Calculated properties

## Ag1 K2 Li1 O2 in No. 139
r2SCAN+D3(BJ) results
formation energy per atom: -1.22 eV per atom

## Mg2ScPd3 in P4/mmm
MACE-MPA-0 (machine-learned potential) results
formation energy per atom: -0.80 eV per atom

## As1 Ga4 N2 P1 in No. 25
LDA results
formation energy per atom: -0.30 eV per atom

## Cu2CoSiSe4 in Fmm2
r²SCAN results
remark: doubtful: it includes the strain energy of another functional's geometry
formation energy per atom: -0.36 eV per atom